{"formula": "LuNi2Si2", "sg": "I4/mmm", "case": "under -1% of biaxial strain in the (001) plane", "xc": "r²SCAN", "density of electronic states g(E) within roughly 0.4 eV on either side of the Fermi level [states/eV per atom]": 0.592}
{"formula": "VRh₂Sn", "sg": "I4/mmm", "xc": "GGA-PBEsol", "enthalpy of formation [eV atom⁻¹]": -0.4}
{"formula": "c-boron arsenide(110) surface", "case": "10.1 Å slab", "xc": "GGA-PBE", "ionization potential [eV]": 5.0}
{"formula": "Hf4ZrC5", "sg": "C2/m", "xc": "PET-OMAD-S (machine-learned potential)", "compression modulus [GPa]": 223}